{"formula": "trigonal Hf8Ga2C3N3", "sg": "P-3m1", "case": "neutral Ga_C (site 1 of 2), 48-atom simulation cell, with respect to the elemental phases", "xc": "r2SCAN+D3(BJ)-ATM", "defect formation energy [eV]": 4.96}
{"formula": "Pt2AuAg8", "sg": "C2/m", "case": "(100) surface, 21.0 Å film", "xc": "DFT-HSE06", "work function [eV]": 4.83}
{"formula": "orthorhombic ordered W0.25Mo0.75Se2", "sg": "Imm2", "case": "neutral W_Mo (site 2 of 2), 24-atom host supercell", "xc": "DFT-HSE06", "calculated widest band gap in the vicinity of the Fermi level [eV]": 1.429, "calculated HOMO-LUMO energy gap ΔEHL [eV]": 1.429}
{"formula": "trigonal hafnium titanium selenide (HfTi2Se6)", "sg": "P-31c", "xc": "MS-B86bl", "density of states N(E) averaged over approximately EF ± 0.4 eV [states/eV per atom]": 0.242}
{"formula": "hexagonal lithium praseodymium germanide (LiPrGe)", "sg": "P-62m", "case": "(10-10) slab, thickness t = 6.2 Å", "xc": "DFT-PBEsol", "remark": "doubtful: the cell may not be fully relaxed", "mean nearest-neighbour distance [Å]": 2.772, "film thickness (nucleus to nucleus) [Å]": 5.119, "shortest interatomic contact [Å]": 2.642}
{"formula": "monoclinic zirconium telluride (Zr2Te)", "sg": "C2/m", "case": "neutral Zr_Te (site 2 of 2), 36-atom host supercell", "xc": "DFT (LDA)", "density of states N(E) averaged over approximately EF ± 0.4 eV [states/eV per atom]": 0.941}
{"formula": "tetragonal HfIrRh2 intermetallic", "sg": "P4/mmm", "case": "neutral Rh_Hf, 32-atom host supercell", "xc": "DFT-r2SCAN", "density of states N(E) averaged over approximately EF ± 0.4 eV [states/eV per atom]": 0.781}
{"formula": "cubic Ti4Fe4CoIr3In4", "sg": "P-43m", "xc": "DFT-r2SCAN", "remark": "doubtful", "crystallographic density Dx [g/cm³]": 10.30, "mean nearest-neighbour distance [Å]": 2.674, "unit-cell edge length a [Å]": 6.243, "average nearest-neighbor distance around Ir (CN = 8) [Å]": 2.717, "average nearest-neighbor distance around Co (CN = 8) [Å]": 2.663}
{"formula": "Hf3ZrIn4N8", "sg": "I4mm", "xc": "DFT-r2SCAN", "density of states N(E) averaged over approximately EF ± 0.4 eV [states/eV per atom]": 0.168, "E_mix (ref. HfInN2 and ZrInN2, both P4/nmm) [meV atom⁻¹]": -0.733}
{"formula": "SrLaAgSe3", "sg": "P21/m", "case": "(100) surface, 15.3 Å film", "xc": "HISS+SOC", "E_vac − E_VBM [eV]": 5.92}
{"formula": "tetragonal V2In intermetallic", "sg": "I4/mmm", "case": "(100) slab, thickness t = 6.3 Å", "xc": "DFT-PBEsol", "work function [eV]": 3.69}
{"formula": "beta-germanium(IV) nitride", "case": "Ta_Ge, 1 out of 12", "xc": "DFT-r2SCAN", "remark": "doubtful", "largest local magnetic moment (spin contribution) [μB]": 0.330}
{"formula": "LaSc5Zn4 intermetallic", "case": "slab model of the (101) surface, film thickness ~10 Å, plane indexed on the ordered lattice, Hf replacing the outermost Sc atoms", "xc": "DFT-HSE06", "density of states N(E) averaged over approximately EF ± 0.2 eV [states/eV per atom]": 0.650}
{"formula": "monoclinic ordered PbSnSe0.5Te1.5", "sg": "C2/m", "xc": "DFT-PBEsol", "remark": "without LO-TO splitting", "top zone-centre optical mode [cm⁻¹]": 116}
{"formula": "HfWSi", "sg": "Pnma", "case": "Re substituting for W, 1 in 8", "xc": "LAK", "density of states N(E) averaged over approximately EF ± 0.4 eV [states/eV per atom]": 0.395}
{"formula": "tetragonal Rb2CdCl2Br2", "sg": "I4/mmm", "case": "neutral V_Rb, 35-atom simulation cell, with respect to the elemental phases", "xc": "MACE-MPA-0 (machine-learned potential)", "defect formation energy [eV]": 3.77}
{"formula": "RhSbS", "sg": "P213", "xc": "DFT-r2SCAN", "calculated widest band gap in the vicinity of the Fermi level [eV]": 1.104, "calculated HOMO-LUMO energy gap ΔEHL [eV]": 1.104}
{"formula": "SrMg6Au4", "sg": "P-6m2", "case": "neutral O interstitial, 33-atom cell, from the pure elements", "xc": "r2SCAN+D3(BJ)", "defect formation energy [eV]": -3.47}
{"formula": "trigonal chromium vanadium telluride (Cr4VTe8)", "sg": "P-3m1", "case": "As_Te (4-fold site), 1 out of 16", "xc": "DFT-PBEsol", "unit-cell edge length a [Å]": 7.656, "c-axis lattice parameter [Å]": 5.902, "average distance from the dopant site to its 4 nearest neighbors [Å]": 2.474, "atomic volume change ΔΩ/Ω0 [%]": -2.554}
{"formula": "orthorhombic Zr6Co6LiNi2 intermetallic", "sg": "Immm", "xc": "PET-OMat-S (machine-learned potential)", "E_f [eV per atom]": -0.28}
{"formula": "monoclinic FeCoPt3Ni4 intermetallic", "sg": "Cm", "xc": "DFT-PBEsol", "E_mix (ref. Co2Pt3Ni4 and Fe2Pt3Ni4, both C2/m) [meV atom⁻¹]": -4.877, "Poisson's ratio νH in the Hill approximation": 0.311, "longitudinal acoustic velocity (polycrystalline average) [km/s]": 5.184, "aggregate shear-wave velocity VS [km/s]": 2.716, "ΘD (elastic) [K]": 392.9}
{"formula": "monoclinic ordered Mg0.125Zn0.875S0.625Se0.375", "sg": "Cm", "xc": "DFT-r2SCAN", "unit-cell edge length a [Å]": 26.43, "lattice parameter b [Å]": 3.907, "c-axis lattice parameter [Å]": 6.767}
{"formula": "Sc4AsSe4", "sg": "I4/m", "case": "(001) surface, 8.1 Å film", "xc": "DFT-r2SCAN", "mean nearest-neighbour distance [Å]": 2.636, "film thickness (nucleus to nucleus) [Å]": 6.172, "shortest interatomic contact [Å]": 2.608}
{"formula": "orthorhombic Mg2ScSn3 intermetallic", "sg": "Cmmm", "case": "(010) slab, thickness t = 21.4 Å", "xc": "BEEF-vdW", "work function [eV]": 4.02}
{"formula": "tetragonal tantalum copper germanide (Ta5Cu4Ge4)", "sg": "I4/m", "case": "(101) slab, thickness t = 10.3 Å", "xc": "DFT-r2SCAN", "mean nearest-neighbour distance [Å]": 2.471, "film thickness (nucleus to nucleus) [Å]": 9.039, "shortest interatomic contact [Å]": 2.326}
{"formula": "YScSi3Ge3", "sg": "C2/m", "xc": "DFT-HSE06", "average volume per atom [Å³/atom]": 18.6}
{"formula": "tetragonal SrCu4Ga4 intermetallic", "sg": "I4/m", "case": "(100) slab, thickness t = 8.3 Å", "xc": "BEEF-vdW", "remark": "doubtful: it includes the strain energy of another functional's geometry", "E_surf [J m-2]": 0.76}
{"formula": "cubic RuRhZnSn intermetallic", "sg": "F-43m", "case": "(110) slab, thickness t = 8.7 Å", "xc": "HISS+SOC", "remark": "doubtful", "density of states N(E) averaged over approximately EF ± 0.2 eV [states/eV per atom]": 0.305}
{"formula": "orthorhombic scandium telluride (ScTe2)", "sg": "Immm", "xc": "PET-OMAD-S (machine-learned potential)", "B0 [GPa]": 54}
{"formula": "cubic lithium nickel silicide (LiNi2Si)", "sg": "Fm-3m", "case": "(110) slab, thickness t = 3.9 Å", "xc": "DFT-HSE06", "work function [eV]": 3.85}
{"formula": "ScAgSe2", "sg": "P212121", "case": "(001) surface, 13.1 Å film", "xc": "DFT-r2SCAN", "E_surf [J m-2]": 0.47}
{"formula": "monoclinic titanium zirconium carbide (Ti4Zr2C5)", "sg": "C2/m", "case": "Nb_Zr, 1 out of 6", "xc": "DFT-HSE06", "density of states N(E) averaged over approximately EF ± 0.4 eV [states/eV per atom]": 0.365}